| Formula | Symmetry | Method | Result |
|---|---|---|---|
| SrMg4Ga4 | P42/nmc | r²SCAN | quadrupole coupling size (Mg) 3.15 MHz; highest NQR line (Mg) 0.932 MHz; field gradient Vzz (Ga) -6.75 ×10²¹ V/m²; field gradient's asymmetry (Ga) 0.80; quadrupole coupling size (Ga) 27.9 MHz; highest NQR line (Ga) 15.4 MHz |
| Zr6In2Al | P-62m | r²SCAN | electrons per atom (filled shells, Al 3p) 2.4; band centre from the Fermi level (filled shells, Al 3p) -1.79 eV |
| Nb3WMo8 | Immm | r²SCAN | absorption of a small sphere in water (400 to 700 nm) 9.8 μm²/μm³; absorption of a small sphere in water (700 to 1350 nm) 3.9 μm²/μm³ |
| SrMgAu10 | Pmmm | r²SCAN | mean Bader charge (Sr) 1.52 e; mean Bader charge (Mg) 1.57 e; mean Bader charge (Au) -0.31 e |